DFT results

RPA+rSE@PBEsol//r²SCAN+rVV10 predicts that AlMe2Cl adsorbed on amorphous HfO2 with 6.7 F per nm² (adsorbed as the whole molecule, 0.84 per square nanometre) (remark: not checked against measurements; one small patch, and a learned potential made the glass; counts from the monomer, though the vapour can be largely dimers; the surface is metastable, as it has a lower form) has an adsorption energy, defined as E(adsorbate/surface) − E(surface) − E(free adsorbate) of -1.99 eV.

r²SCAN+rVV10 gives a free-standing (112) film of 8 cation layers cut from tetragonal (P42/nmc) Hf0.5Zr0.5O2 (indexed on a 3.6 × 3.6 × 5.2 Å cell, Hf and Zr in alternate planes, 1×2 cell, bare) (remark: not checked against measurements; the film left that phase as it relaxed, and what it became depends on the search) an ECN of cation layer 1 from each surface, averaged over the two sides of 5.3, an ECN of cation layer 2 from each surface, averaged over the two sides of 6.6, an ECN of cation layer 3 from each surface, averaged over the two sides of 6.9 and an ECN of cation layer 4 from each surface, averaged over the two sides of 6.8.

RPBE on r²SCAN+rVV10 geometries predicts that a (001)-oriented SrRuO3/P4mm-BaTiO3/SrRuO3 heterostructure with RuO2-terminated electrodes under short-circuit boundary conditions (17 cation planes thick, ending in BaO, cubic perovskite SrRuO3 strained to fit the film, abrupt single-domain model, with Ca in place of all the outermost cations at its top interface) (remark: not checked against measurements; sensitive to spin; a band edge may be pinned at the Fermi level; a band edge is near the Fermi level in r2SCAN+rVV10, so carriers may spill into the film; such voltages were far off in lab checks, mostly with the wrong sign) has a built-in potential V_bi (n-type Schottky barrier at the top electrode minus that at the bottom, at D = 0) of 0.04 V.

r2SCAN meta-GGA gives the Al monovacancy at the SISF on (111) in scandium trialuminide (Al3Sc) (Pm-3m) (fault vector 1/3[-1-12]) a relaxation volume far from the fault of -1.1 Å^3.

r²SCAN+rVV10 gives EtI adsorbed on Si(100)-(2×1), with one Cl on each dimer atom (coverage 0.85 per nm², intact) a deformation energy of the surface of 0.00 eV, an E_def(adsorbate) of 0.00 eV, an adsorbate-surface interaction energy relative to the deformed fragments of -0.29 eV and an E_ads,nl (nonlocal dispersion part of the adsorption energy) of -0.19 eV.

ωB97X-D3(BJ) predicts that the transition state of the gas-phase ligand metathesis of TiF4 with SiH2Cl2 yielding TiClF3 and SiH2ClF (S = 0 pathway) has a breaking Ti–F bond length of 2.05 Å, a bond order (Mayer) of the Ti–F bond undergoing cleavage of 0.34, a breaking Si–Cl bond length of 2.39 Å, a bond order (Mayer) of the Si–Cl bond undergoing cleavage of 0.56, a length of the forming Ti–Cl bond of 2.35 Å and a Mayer bond order between the bond-forming Ti and Cl atoms of 0.70.

r2SCAN meta-GGA predicts that H_i defect in amorphous In-Ga-Sn oxide, cation ratio In:Ga:Sn = 4:1:1 (H attached to both Sn (1.72 Å) and In (2.33 Å), 2.43 Å from the closest O, charge state q = -1) (remark: a learned potential made the glass; this method's wavenumbers just missed their lab check) has a highest hydrogen mode frequency, harmonic of 1859 cm⁻¹ and a Bader charge on H of -0.37 e.

TASK predicts that O_i near the a-Al2O3/a-InGaZnO4 interface (5.3 Å into the amorphous InGaZnO4 from interface 2, bonded to 1 Ga + 1 O + 1 Zn at charge +2, bonded to 1 Ga + 2 In at charge -2) (remark: one site in one model; the glass itself may hold the carrier; not converged with the cell's size; its depth differs with its charge; the same calculation in HSE06 missed its lab check) has a (0/-2) charge transition level above the a-InGaZnO4 VBM of 0.83 eV.